Simulation summary

compound & case & functional & remark & isotropic ⁷⁵As hyperfine coupling a [MHz] & axial ⁷⁵As hyperfine coupling b (A∥ = a + 2b) [MHz] \\
\hline
cubic GaAs & As vacancy paired with C incorporated on the As sublattice (VAs–CAs), charge -1, spin 1/2, about C1 symmetry, nucleus: As with 4 Ga at 2.44 to 2.51 Å, 2.48 Å from the atom with the most spin & PBEsol on HSE06 geometries & this charge is never the stable one; the isotropic part lacks core polarization; in a test radical the isotropic part was over 25% off the all-electron value & 109 & 16.0 \\